A 2D sheet of antimony trisulfide (-1.6% uniaxial strain along the shortest lattice vector) was studied in BLYP, where its ionization potential (IP) equals 5.65 eV.
Ge2Sb2SeTe4 [Cm] (+0.8% biaxial strain in the (001) plane) was studied in PBEsol, where its distance from antimony to the furthest atom in its first coordination sphere equals 3.141 Å and its strain along the (001) plane normal equals -0.335 %.
Within PBEsol, GeSi2 [I-4m2] ((001) biaxial strain, ε = +0.5%) is found to have an a-axis length of 3.923 Å, a cell length c of 16.47 Å, a mass per unit volume of 3.376 g/cm³, a mean nearest-neighbour distance of 2.387 Å, a shortest Si–X distance (X in the first shell) of 2.371 Å and a distance from silicon to the furthest atom in its first coordination sphere of 2.407 Å.
Within PET-OMAD-S (machine-learned potential), ZnAl2 [P-3m1] ((0001) biaxial strain, ε = -2%) (remark: without LO-TO splitting) is found to have a top zone-centre optical mode of 272 1/cm.